HSE06-D3(BJ)//r2SCAN+rVV10 predicts that the reaction O-H* + Si(nPr)(OMe)3 → O-Si(nPr)(OMe)2* + MeOH (Si(nPr)(OMe)3 = trimethoxy(propyl)silane) on amorphous SiO2 with 4.1×10¹⁴ OH/cm² (lateral cell area: 1.45 nm²) (remark: r2SCAN+rVV10 missed its lab check on barriers; one patch of a glass that a learned potential made; the slab has a lower form) has an E_a from the adsorbed state of 1.47 eV and an E_TS − E(separated reactants) of -0.07 eV.
HSE06-D3(BJ)//r2SCAN+rVV10 with a ωB97M-V cluster correction predicts that the etch step (*Si)3SiF + CF3(g) → (*Si)2SiF(CF3) + *Si• (CF3• breaking the Si-Si back bond) on Si(111) with one F on each top Si atom (lateral cell area of 1.15 nm²) (remark: r2SCAN+rVV10 missed its lab check on barriers; semilocal DFT tends to lower or remove radicals' barriers) has an intrinsic activation energy (relative to the adsorbed reactant) of 0.87 eV, a transition-state energy vs. reactants at infinite separation of 0.76 eV and an overall barrier (largest rise from any state to a later one) of 0.87 eV.